Zn<sub>3</sub>La (space group Pmmn), on the lattice of LaAl3 | r2SCAN+SOC | density of states N(E) averaged over approximately E<sub>F</sub> ± 0.2 eV 0.750 states/eV per atom